[r²SCAN with HSE06 band edges] Al7BN8 in Cm, no. 8, Si incorporated on the N sublattice, ordered alloy, Wyckoff position 2a, neighbors: 1 B + 3 Al, mean distance 1.83 Å (remark: this method missed its lab check on levels): zero phonon line (hole capture at charge -1) = 3.25 eV, relaxation energy (hole capture at charge -1) = 0.63 eV, mean phonon energy (hole capture at charge -1) = 84 meV, lower bound on the Huang Rhys factor (hole capture at charge -1) = 7.5, classical barrier to nonradiative capture (hole capture at charge -1) = 2.70 eV, emission width at 300 K (hole capture at charge -1) = 0.56 eV
[DD-RSH-CAM] stibnite Sb2S3 in Pnma, Nb on Sb's site, on the 4c site with 5 S neighbours at a mean 2.70 Å: zero phonon line (hole capture at charge +1) = 0.96 eV, relaxation energy (hole capture at charge +1) = 0.36 eV, mean phonon energy (hole capture at charge +1) = 29 meV, lower bound on the Huang Rhys factor (hole capture at charge +1) = 12.4, classical barrier to nonradiative capture (hole capture at charge +1) = 0.25 eV, emission peak if radiative (hole capture at charge +1) = 0.60 eV
[r²SCAN with HSE06 band edges + a polaron self-interaction correction] MgSe8Zn7 in F-43m, no. 216, K incorporated on the Mg sublattice, chemically ordered alloy (remark: this method missed its lab check on levels): zero phonon line (electron capture at charge 0) = 1.53 eV, relaxation energy (electron capture at charge 0) = 0.28 eV, mean phonon energy (electron capture at charge 0) = 24 meV, lower bound on the Huang Rhys factor (electron capture at charge 0) = 11.8, classical barrier to nonradiative capture (electron capture at charge 0) = 1.39 eV, emission width at 300 K (electron capture at charge 0) = 0.29 eV
[DD-RSH-CAM] Al2AsSb in P-4m2, no. 115, Na incorporated on the Al sublattice, chemically ordered alloy (remark: may be too deep): zero phonon line (electron capture at charge -1) = 0.50 eV, relaxation energy (electron capture at charge -1) = 0.21 eV, mean phonon energy (electron capture at charge -1) = 33 meV, lower bound on the Huang Rhys factor (electron capture at charge -1) = 6.5, classical barrier to nonradiative capture (electron capture at charge -1) = 0.10 eV, emission peak if radiative (electron capture at charge -1) = 0.29 eV